Simulation summary

compound	space group	theory	result
LaPd5Ga2	Immm	r2SCAN	quadrupole coupling size (Ga) 20.2 MHz; highest NQR line (Ga) 10.5 MHz
scandium monogermanide (ScGe)	Pnma	r2SCAN	quadrupole coupling size (Ge) 40.2 MHz; highest NQR line (Ge) 6.70 MHz
La3NiSn3Ge2	P-62m	r2SCAN	quadrupole coupling size (Ni) 3.09 MHz; highest NQR line (Ni) 1.55 MHz; field gradient Vzz (Sn) -12.4 ×10²¹ V/m²; field gradient's asymmetry (Sn) 0.79; field gradient Vzz (Ge) -15.5 ×10²¹ V/m²; field gradient's asymmetry (Ge) 0.00
CuSb2Sc6	P-62m	r2SCAN	quadrupole coupling size (Sb) 7.84 MHz; highest NQR line (Sb) 2.35 MHz
AsAuCsRb	P21/m	r²SCAN+rVV10	quadrupole coupling size (Rb) 5.79 MHz; highest NQR line (Rb) 2.91 MHz; field gradient Vzz (As) -10.1 ×10²¹ V/m²; field gradient's asymmetry (As) 0.08; quadrupole coupling size (As) 75.7 MHz; highest NQR line (As) 37.9 MHz
NbPd2Zr3	P4/mmm	r2SCAN	quadrupole coupling size (Pd) 81.6 MHz; highest NQR line (Pd) 24.5 MHz
BaGd2O5Pt	P4/mbm	r2SCAN	quadrupole coupling size (Gd) 328 MHz; highest NQR line (Gd) 164 MHz
MoS6Ta3	P6322	r2SCAN	quadrupole coupling size (S) 4.04 MHz; highest NQR line (S) 2.09 MHz
CeCs2Li2O4	C2/m	r2SCAN	quadrupole coupling size (Li) 0.188 MHz; highest NQR line (Li) 0.095 MHz; field gradient Vzz (Ce) 26.1 ×10²¹ V/m²; field gradient's asymmetry (Ce) 0.03
SrMg2PtAu	I4mm	r2SCAN	quadrupole coupling size (Mg) 4.27 MHz; highest NQR line (Mg) 1.28 MHz
Sc2InSb	I-4m2	r2SCAN	quadrupole coupling size (Sb) 293 MHz; highest NQR line (Sb) 87.8 MHz
Br6CeNaSr	P-31c	r²SCAN+U	quadrupole coupling size (Sr) 3.27 MHz; highest NQR line (Sr) 0.544 MHz; field gradient Vzz (Br) 8.89 ×10²¹ V/m²; field gradient's asymmetry (Br) 0.92; quadrupole coupling size (Br) 66.4 MHz; highest NQR line (Br) 37.5 MHz
Br4KMnRb	P21/m	r²SCAN+U+rVV10	quadrupole coupling size (K) 1.25 MHz; highest NQR line (K) 0.692 MHz; field gradient Vzz (Mn) 1.13 ×10²¹ V/m²; field gradient's asymmetry (Mn) 0.30; quadrupole coupling size (Mn) 9.02 MHz; highest NQR line (Mn) 2.66 MHz
Ba2CaMg3Sn4	P-4m2	r2SCAN	quadrupole coupling size (Ca) 0.681 MHz; highest NQR line (Ca) 0.146 MHz
AcBi2CsLi2	P-3m1	r²SCAN+rVV10	quadrupole coupling size (Bi) 48.6 MHz; highest NQR line (Bi) 8.10 MHz
IMoSe4	P-1	r²SCAN+rVV10	quadrupole coupling size (I) 690 MHz; highest NQR line (I) 201 MHz
La6CoIn	C2/m	r2SCAN	quadrupole coupling size (In) 40.3 MHz; highest NQR line (In) 6.62 MHz
gallium orthotantalate (GaTaO4)	C2/m	r2SCAN	quadrupole coupling size (Ta) 1442 MHz; highest NQR line (Ta) 283 MHz
CeClMoO4	P21/c	r²SCAN+U	quadrupole coupling size (Cl) 6.65 MHz; highest NQR line (Cl) 3.61 MHz
Sr2CuIrO6	I4/m	r²SCAN+U	quadrupole coupling size (Cu) 99.4 MHz; highest NQR line (Cu) 49.7 MHz
BaSr2Pt9	R-3m	r2SCAN	quadrupole coupling size (Sr) 6.66 MHz; highest NQR line (Sr) 1.11 MHz
Ag2BiScSe4	P2/m	r2SCAN	quadrupole coupling size (Sc) 2.77 MHz; highest NQR line (Sc) 0.588 MHz
In4Mg4Sn	I4/mmm	r2SCAN	quadrupole coupling size (In) 72.2 MHz; highest NQR line (In) 11.9 MHz; field gradient Vzz (Sn) -11.0 ×10²¹ V/m²; field gradient's asymmetry (Sn) 0.00
TaNiPt	Ama2	r2SCAN	quadrupole coupling size (Ni) 11.0 MHz; highest NQR line (Ni) 5.52 MHz